{"compound": "wurtzite GaN", "space_group": "P6_3mc", "system": "Cr at the Ga position, charge 0, spin 3/2, about C1 symmetry, nucleus: Ga with 4 N at 1.95 Å, 3.2 Å from the atom with the most spin", "method": "hybrid DFT (HSE06)", "remark": "the isotropic part lacks core polarization", "gallium-69 contact hyperfine constant [MHz]": 25.7, "Ga-69 dipolar hyperfine constant A_dip (A∥ = A_iso + 2A_dip) [MHz]": 1.26}
{"compound": "β-Ga2O3", "system": "native Ga interstitial, charge +2, spin 1/2, about Cs symmetry, nucleus: Ga with 4 O at 1.86 to 2.00 Å and 1 Ga at 2.49 Å, part of the defect, 2.49 Å from the atom with the most spin", "method": "PBEsol on HSE06 geometries", "remark": "this charge is never the stable one; the isotropic part lacks core polarization", "gallium-69 contact hyperfine constant [MHz]": 835, "Ga-69 dipolar hyperfine constant A_dip (A∥ = A_iso + 2A_dip) [MHz]": 31.2}